DFT results

Compound  System  Functional  Remark  Segregation energy at the most favourable site relative to the corresponding bulk MoSi<sub>2</sub> site, negative if bound [eV]
silver replacing molybdenum at a (112)[1-10] symmetrical tilt boundary in C11b MoSi<sub>2</sub>  1.22 at/nm² of solute  RPBE  not checked against measurements  -0.86